Calculated properties

When Ag₅Au₇ (C2/m) is calculated with BEEF-vdW, the computed band gap is 0.00 eV. We ran HSE12s on the (0001) surface plane of Cu₂Ge₂Ni₃ (R-3m) (12.3 Å thick film) and found that its average DOS within approximately ±0.2 eV of the Fermi level is 0.301 states/eV per atom. We ran DFT (r2SCAN) on Cr₄MoPt (F-43m) and found that its unit-cell parameter a is 6.716 Å. When the (001) surface plane of As₂Ba₅ (C2/c) (8.6 Å thick film) is calculated with PET-OMat-S (machine-learned potential), the surface energy per unit area is 0.34 J/m2. We ran DFT-PBEsol on the (101) surface of Nb5WMn4 (P4/mmm) (12.0 Å film) and found that its average distance from each atom to its closest neighbor is 2.616 Å, its slab thickness d between the centres of the outermost atoms is 11.21 Å and its minimum nearest-neighbour distance is 2.559 Å. When Ge3N4 (I-43d) is calculated with DFT-PBEsol, the volume is 11.3 A^3/atom. When the (100) surface plane of GaIn₂P₂Sb (I-4m2) (10.5 Å thick film) is calculated with r2SCAN+rVV10, the surface energy per unit area is 0.68 J/m2. We ran rVV10 on the (100) surface plane of BrI₂Na₃ (Immm) (11.0 Å thick film) (remark: doubtful: it includes the strain energy of another functional's geometry) and found that its surface energy per unit area is 0.34 J/m2.